monoclinic Si5C3Sn2 (Cm, monoclinic) by r2SCAN → calculated band gap 0.26 eV